| Crystal | Symmetry | Case | Method | Remark | Result |
|---|---|---|---|---|---|
| α-Al2O3 | R-3c | Nb on Al's site, charge +1, spin 1/2, about C1 symmetry, nucleus: Nb with 6 O at 1.90 to 2.09 Å, part of the defect and with the most spin | HSE06 | - | N↑ − N↓ in the atom's Voronoi cell 0.766 electrons; Ns↑ − Ns↓ in the atom's PAW sphere 0.006 electrons; spin-up minus spin-down p occupation in the atom's PAW sphere 0.007 electrons; Nd↑ − Nd↓ in the atom's PAW sphere 0.771 electrons |
| cubic Y2O3 | Ia-3, cubic | substitutional Si impurity at the Y site (Si_Y), charge +2, spin 1/2, on the Y site with 6 O at a mean 2.28 Å, about C1 symmetry, nucleus: Y with 6 O at 2.19 to 2.43 Å, 2.31 Å from the atom with the most spin | DD-PBE0 on HSE06 geometries | - | N↑ − N↓ in the atom's Voronoi cell -0.006 electrons |
| diamond cubic Si | Fd-3m | Al on Si's site next to Se on Si's site, charge 0, spin 1/2, about C3v symmetry, nucleus: Si with 4 Si at 2.36 Å, 4.5 Å from the atom with the most spin, mean of 3 alike | PBEsol on HSE06 geometries | probably depends on the cell's size | N↑ − N↓ in the atom's Voronoi cell 0.002 electrons |
| diamond-cubic Ge | Fd-3m, cubic | substitutional Cu atom (Cu_Ge), at the measured lattice, charge -2, spin 1/2, about Cs symmetry, nucleus: Cu with 4 Ge at 2.30 to 2.35 Å, part of the defect, 2.35 Å from the atom with the most spin | PBEsol on HSE06 geometries | probably depends on the cell's size; sensitive to the k-mesh | N↑ − N↓ in the atom's Voronoi cell 0.119 electrons |
| hafnon (HfSiO4) | - | Ti–P defect pair (Ti_Hf–P_Si), charge -2, spin 1/2, about C1 symmetry, nucleus: Si with 4 O at 1.62 to 1.63 Å, 3.46 Å from the atom with the most spin | DD-PBE0 on HSE06 geometries | - | N↑ − N↓ in the atom's Voronoi cell 0.001 electrons |
| ordered Hf0.5Zr0.5O2 | Pc, monoclinic | W–C defect pair (W_Hf–C_O), polar orthorhombic phase, Hf and Zr in alternate (001) planes, charge -1, spin 1/2, on the O site with 1 Hf and 2 Zr at a mean 2.11 Å, about C1 symmetry, nucleus: Zr with 6 O at 2.05 to 2.25 Å and 1 C at 2.22 Å, 3.17 Å from the atom with the most spin | PBEsol on HSE06 geometries | - | N↑ − N↓ in the atom's Voronoi cell 0.024 electrons |
| 3C-SiC | F-43m | B on C's site next to B on C's site, 3C polytype, charge -1, spin 1/2, about C2v symmetry, nucleus: Si with 3 C at 1.89 to 1.90 Å and 1 B at 1.92 Å, 1.92 Å from the atom with the most spin, mean of 4 alike | HSE06 | - | N↑ − N↓ in the atom's Voronoi cell 0.002 electrons; Ns↑ − Ns↓ in the atom's PAW sphere -0.002 electrons; spin-up minus spin-down p occupation in the atom's PAW sphere -0.004 electrons; Nd↑ − Nd↓ in the atom's PAW sphere 0.004 electrons |
| m-HfO2 | - | Rh interstitial defect (Rh_i), charge 0, spin 1/2, about C1 symmetry, nucleus: Hf with 7 O at 2.04 to 2.35 Å, 2.9 Å from the atom with the most spin | DD-PBE0 on HSE06 geometries | this charge is never the stable one | N↑ − N↓ in the atom's Voronoi cell -0.007 electrons |
| alpha-quartz SiO2 | P3221 | F on O's site next to S on O's site, charge 0, spin 1/2, about C1 symmetry, nucleus: Si with 2 O at 1.62 to 1.64 Å and 1 S at 2.11 Å, with the most spin | r²SCAN on HSE06 geometries | this charge is never the stable one | N↑ − N↓ in the atom's Voronoi cell 0.592 electrons |
| 2H-AlN | - | substitutional Au impurity at the Al site (Au_Al), charge +1, spin 3/2, about C3v symmetry, nucleus: Au with 4 N at 2.11 to 2.12 Å, part of the defect and with the most spin | PBEsol on HSE06 geometries | - | N↑ − N↓ in the atom's Voronoi cell 0.798 electrons |
| zinc-blende GaAs | F-43m | Pd on Ga's site, charge -1, spin 1, about C3v symmetry, nucleus: Ga with 4 As at 2.41 to 2.47 Å, 3.95 Å from the atom with the most spin, mean of 3 alike | PBEsol on HSE06 geometries | the ground state is unsure; sensitive to the k-mesh | N↑ − N↓ in the atom's Voronoi cell 0.014 electrons |
| monoclinic ZrO2 | P21/c, monoclinic | Sr–Nb defect pair (Sr_Zr–Nb_Zr), charge -2, spin 1/2, about C1 symmetry, nucleus: Zr with 7 O at 2.06 to 2.27 Å, 3.41 Å from the atom with the most spin | PBEsol on HSE06 geometries | - | N↑ − N↓ in the atom's Voronoi cell 0.014 electrons |
| tetragonal rutile SnO2 | - | substitutional Ru impurity at the Sn site (Ru_Sn), charge +1, spin 3/2, about D2h symmetry, nucleus: Sn with 6 O at 2.04 to 2.12 Å, 3.2 Å from the atom with the most spin, mean of 2 alike | HSE06 | - | N↑ − N↓ in the atom's Voronoi cell 0.011 electrons; Ns↑ − Ns↓ in the atom's PAW sphere 0.009 electrons; spin-up minus spin-down p occupation in the atom's PAW sphere 0.007 electrons; Nd↑ − Nd↓ in the atom's PAW sphere 0.003 electrons; f-orbital spin population in the atom's PAW sphere 0.001 electrons |
| beta-Si3N4 | P63/m | Ge on Si's site next to Ge on Si's site, charge -1, spin 1/2, about C1 symmetry, nucleus: Si with 4 N at 1.66 to 1.74 Å, 3.07 Å from the atom with the most spin | DD-PBE0 on HSE06 geometries | this charge is never the stable one | N↑ − N↓ in the atom's Voronoi cell 0.030 electrons |
| wurtzite GaN | - | substitutional Sr impurity at the Ga site (Sr_Ga), charge +1, spin 1, about Cs symmetry, nucleus: Sr with 5 N at 2.30 to 3.00 Å, part of the defect, 2.34 Å from the atom with the most spin | r²SCAN on HSE06 geometries | - | N↑ − N↓ in the atom's Voronoi cell 0.087 electrons |
| hexagonal La2O3 | P-3m1 | Hf on La's site next to a vacancy of La, charge -3, spin 1/2, about C1 symmetry, nucleus: La with 7 O at 2.33 to 2.75 Å, 6.8 Å from the atom with the most spin | r²SCAN on HSE06 geometries | not fully relaxed; probably depends on the cell's size | N↑ − N↓ in the atom's Voronoi cell 0.006 electrons |
| zinc-blende InP | F-43m, cubic | vacancy–C defect pair (V_P–C_P), charge +1, spin 1/2, about Cs symmetry, nucleus: In with 3 P at 2.52 Å, 4.43 Å from the atom with the most spin, mean of 2 alike | r²SCAN on HSE06 geometries | this charge is never the stable one | N↑ − N↓ in the atom's Voronoi cell 0.149 electrons |
| zinc-blende Si0.5Ge0.5 | - | H–Ga defect pair (H_i–Ga_Si), an ordered alloy, charge -1, spin 1/2, about Cs symmetry, nucleus: Ga with 4 Ge at 2.40 to 2.41 Å, part of the defect, 4.36 Å from the atom with the most spin | DD-PBE0 on HSE06 geometries | this charge is never the stable one; probably depends on the cell's size | N↑ − N↓ in the atom's Voronoi cell 0.006 electrons |